{"formula": "TlInCl2", "sg": "Amm2", "xc": "r²SCAN+rVV10", "electron density-of-states effective mass [mₑ]": 0.71, "smallest principal value of the conduction-band effective mass tensor [mₑ]": 0.34, "heaviest principal electron mass [mₑ]": 0.43, "energy of the next band above the CBM at the same k-point, relative to the CBM [eV]": 1.29, "density of states effective mass of holes mdh [mₑ]": 0.96, "smallest principal effective mass of holes [mₑ]": 0.25}
{"formula": "tetragonal NaMgSb", "sg": "P4/nmm", "xc": "r2SCAN", "electron density-of-states effective mass [mₑ]": 1.12, "smallest principal value of the conduction-band effective mass tensor [mₑ]": 0.45, "heaviest principal electron mass [mₑ]": 0.49, "energy of the next band above the CBM at the same k-point, relative to the CBM [eV]": 0.24, "density of states effective mass of holes mdh [mₑ]": 2.68, "smallest principal effective mass of holes [mₑ]": 0.35}
{"formula": "La2FeRhO6", "sg": "R-3", "xc": "r²SCAN+U", "electron density-of-states effective mass [mₑ]": 7.46, "closest approach in energy of the next band to the lowest conduction band in the vicinity of the CBM [eV]": 0.04, "smallest principal value of the conduction-band effective mass tensor [mₑ]": 3.02, "heaviest principal electron mass [mₑ]": 3.67, "energy of the next band above the CBM at the same k-point, relative to the CBM [eV]": 0.17, "density of states effective mass of holes mdh [mₑ]": 4.87}
{"formula": "monoclinic TlCrSnS₄", "sg": "Pm", "xc": "r²SCAN+rVV10", "electron density-of-states effective mass [mₑ]": 0.69, "smallest principal value of the conduction-band effective mass tensor [mₑ]": 0.43, "heaviest principal electron mass [mₑ]": 1.49, "energy of the next band above the CBM at the same k-point, relative to the CBM [eV]": 1.22, "density of states effective mass of holes mdh [mₑ]": 1.84, "smallest principal effective mass of holes [mₑ]": 0.51}